DFT results

We ran r2SCAN+rVV10 on the reaction O-SnBr3* + NH3 → O-SnBr2(NH2)* + HBr (co-reactant's ligand exchange; following O-H* + SnBr4 → O-SnBr3* + HBr; the grafted Sn is bonded to one O of the surface) on low-cristobalite SiO2(101) carrying 4.9 single (Q³) SiOH groups per 100 Å² (slab area 1.63 nm² per cell) (remark: so low a frequency is only rough) and found that its lower bound on the magnitude of the TS imaginary frequency is 124 1/cm.

We ran r2SCAN+rVV10 on the etch step (*GeH)(*Si)2Si(OH) + H2O(g) + H2O(g) → (*Si)2Si(OH)2 + *GeH2 + H2O(g) (H2O breaking the Si-Ge dimer bond, with a second H2O as the proton's relay) on dimer-reconstructed (100) face of Si0.5Ge0.5 with OH bound to each dimer's silicon atom and H to its germanium partner, alternating sides along the row (reacting Si initially bonded to O (1.66 Å), Si (2.35 Å), Si (2.36 Å) and Ge (2.47 Å), breaking the 2.47 Å bond, cell area 1.22 nm²) (remark: one random arrangement of the alloy; so low a frequency is only rough) and found that its lower bound on the magnitude of the TS imaginary frequency is 101 1/cm.

We ran r2SCAN+rVV10 on the etch step (*Si)2(*SiH)SiH + Br(g) → (*Si)2(*SiH)Si• + HBr(g) (Br• taking H) on Si(100)-(2×1), with one H on each dimer atom (1.18 nm² cell) (remark: the saddle may be that of another motion; so low a frequency is only rough) and found that its lower bound on the magnitude of the TS imaginary frequency is 17 1/cm.